Simulation summary

rev-vdW-DF2 predicts that the band of the bend of OH bonded to Si (mixed with the rock of CH3 bonded to Si; Si-O stretch of OH bonded to Si; 2 modes per cell) at the reacting site after the step O-H* + SiMe3(NMe2) → O-SiMe3* + HNMe2 on α-cristobalite SiO2(101) with 4.9 single silanols per nm² (1.6 nm² cell) (remark: not checked against measurements; the product may have lower forms) has an infrared intensity (per cell, field normal to the surface) of 220 km/mol. r²SCAN+rVV10 predicts that the band of the torsion of NH2 bonded to N (mixed with the skeletal bend at Mo bonded to four F and two N; one mode per cell) at the reacting site after the step N-MoF5* + N2H4 → N-MoF4(NHNH2)* + HF (earlier: MoF6 binds at N-H and loses F as HF; one surface proton had also moved) on (0001)-oriented β-Si₃N₄ with 6.0 NH₂ and 6.0 NH surface species per nm² (supercell cross-section 1.5 nm²) (remark: not checked against measurements; the product may have lower forms; less sure, as it couples to atoms that were held) has an infrared intensity (per cell, field normal to the surface) of 0.9 km/mol. rev-vdW-DF2 gives the band of the rock of NH2 bonded to two Hf (one mode per cell) at the reacting site after the step N-H* + MoO2Cl2 → N-MoO2Cl* + HCl on amine-functionalized monoclinic HfO₂(001) (3.8 bridging NH₂ per nm², 3.8 bridging OH per nm²) (supercell cross-section 1.1 nm²) (remark: not checked against measurements; the product may have lower forms) an infrared intensity (per cell, field normal to the surface) of 2.8 km/mol. r²SCAN+rVV10 gives the band of the antisymmetric C-H stretch of CH3 bonded to three Mo (the lower in wavenumber of 2 such; one mode per cell) at the reacting site before the step Me* + H* → CH4 (earlier: CH4 dissociates at a bond to H) on bare (110)-oriented Mo (supercell cross-section 1.1 nm²) (remark: not checked against measurements) an infrared intensity (per cell, field normal to the surface) of 0.0 km/mol. PBEsol gives the band of the antisymmetric Si-C stretch of CH3 bonded to Si (mixed with the Al-O stretch of OH bonded to two Al; rock of CH3 bonded to Si; 2 modes per cell) at the reacting site before the step O-SiMe3* + TiCl4 → O-TiCl3* + SiMe3Cl (earlier: SiMe3(NMe2) binds at O-H and loses NMe2 as HNMe2) on hydroxylated α-Al2O3(0001), with 15.3 bridging OH per nm² (1.4 nm² cell) (remark: not checked against measurements) an infrared intensity (per cell, field normal to the surface) of 30 km/mol. r²SCAN+rVV10 gives the band of the C-H stretch of CH2 bonded to C and N (the higher in wavenumber of 2 such; 2 modes per cell) at the reacting site after the step Hf(NEtMe)4 → Hf(NEtMe)3* + NEtMe* on adsorbate-free Si(100) with tilted dimers in a p(2×2) arrangement (supercell cross-section 1.2 nm²) (remark: not checked against measurements; the product may have lower forms) an infrared intensity (per cell, field normal to the surface) of 6.6 km/mol. r²SCAN+rVV10 predicts that the band of the S-C stretch of CH2 bonded to C and S (one mode per cell) at the reacting site after the step EtSH → SEt* + H* (EtSH dissociates at a bond to H) on bare (111)-oriented Cu (supercell cross-section 0.9 nm²) (remark: not checked against measurements; the product may have lower forms) has an infrared intensity (per cell, field normal to the surface) of 0.7 km/mol. rev-vdW-DF2 gives the band of the rock of CH2 bonded to C and two Ru (the 3rd highest in wavenumber of 3 such; one mode per cell) at the reacting site after the step Et* → CH2=CH2* + H* (earlier: Et is adsorbed alone) on bare (0001)-oriented Ru (supercell cross-section 1.0 nm²) (remark: not checked against measurements; the product may have lower forms) an infrared intensity (per cell, field normal to the surface) of 2.0 km/mol. PBEsol predicts that the band of the bend of OH bonded to two Zn (mixed with the bend of OH bonded to Ga and In; the lower in wavenumber of 2 such; one mode per cell) at the reacting site after the step O-H* + AlMe3 → O-AlMe2* + CH4 on amorphous InGaZnO₄ with a surface OH density of 6.9 nm⁻² (supercell cross-section 1.2 nm²) (remark: not checked against measurements; one small patch, and a learned potential made the glass; the product may have lower forms; rough, from few k-points) has an infrared intensity (per cell, summed over both in-plane directions) of 78 km/mol. rev-vdW-DF2 predicts that the band of the bend of CH bonded to two C and two Co (the lower in wavenumber of 2 such; one mode per cell) at the reacting site after the step aniline → NHPh* + H* (aniline dissociates at a bond to H) on bare (0001)-oriented Co (supercell cross-section 0.8 nm²) (remark: not checked against measurements; the product may have lower forms) has an infrared intensity (per cell, field normal to the surface) of 0.1 km/mol. r²SCAN+rVV10 predicts that the band of the symmetric Hf-N stretch of N bonded to two C and Hf (mixed with the rock of CH3 bonded to N; symmetric N-C stretch of CH3 bonded to N; one mode per cell) at the reacting site after the step O-H* + Hf(NMe2)4 → O-Hf(NMe2)3* + HNMe2 on AlN(10-10), with one OH on each top Al and one H on each top N (0.9 nm² cell) (remark: not checked against measurements; noisy force constants; the product may have lower forms) has an infrared intensity (per cell, field normal to the surface) of 4.8 km/mol. rev-vdW-DF2 gives the band of the bend of GeH bonded to three Ge (8 modes per cell) at the reacting site after the step Ge-H* + Hf(NEtMe)4 → Ge-Hf(NEtMe)3* + HNEtMe on 2×1-reconstructed (100) face of germanium with one hydrogen atom chemisorbed on every dimer atom (supercell cross-section 1.3 nm²) (remark: not checked against measurements; the product may have lower forms) an infrared intensity (per cell, field normal to the surface) of 1.3 km/mol.